r2SCAN predicts that an interstitial N2 molecule in amorphous In-Ga-Zn oxide (In:Ga:Zn = 5:1:3) (charge 0, as an N2 molecule, with N bonded to no metal, and N bonded to Zn at 2.48 Å) (remark: a learned potential made the glass) has a nitrogen–nitrogen bond length of 1.094 Å, a wavenumber of the highest harmonic normal mode of the defect in a frozen host of 2383 cm-1 and a mean QTAIM charge of those N atoms of -0.04 e.
r2SCAN gives a N2_i molecule in a-In-Ga-Zn-O at an In:Ga:Zn atomic ratio of 10:1:1 (charge 0, as an N2 molecule, with N bonded to In at 2.61 Å, and N bonded to no metal) (remark: a learned potential made the glass) a nitrogen–nitrogen bond length of 1.094 Å, a wavenumber of the highest harmonic normal mode of the defect in a frozen host of 2377 cm-1 and a mean QTAIM charge of those N atoms of -0.05 e.
r2SCAN predicts that (N2)_i in a-InGaZnO4 (charge 0, as an N2 molecule, with N bonded to In at 2.54 Å, and N bonded to no metal) (remark: a learned potential made the glass) has a nitrogen–nitrogen bond length of 1.099 Å, a wavenumber of the highest harmonic normal mode of the defect in a frozen host of 2322 cm-1 and a mean QTAIM charge of those N atoms of -0.07 e.
r2SCAN gives a N2_i molecule in a-In-Ga-Zn-O at an In:Ga:Zn atomic ratio of 1:4:1 (charge 0, as an N2 molecule, with N bonded to no metal, and N bonded to In at 2.48 Å) (remark: a learned potential made the glass) a nitrogen–nitrogen bond length of 1.094 Å, a wavenumber of the highest harmonic normal mode of the defect in a frozen host of 2379 cm-1 and a mean QTAIM charge of those N atoms of -0.06 e.
r2SCAN gives a N2_i molecule in a-In-Ga-Zn-O at an In:Ga:Zn atomic ratio of 2:3:1 (charge 0, as an N2 molecule, with N bonded to Zn at 2.23 Å, and N bonded to no metal) (remark: a learned potential made the glass) a nitrogen–nitrogen bond length of 1.099 Å, a wavenumber of the highest harmonic normal mode of the defect in a frozen host of 2321 cm-1 and a mean QTAIM charge of those N atoms of -0.06 e.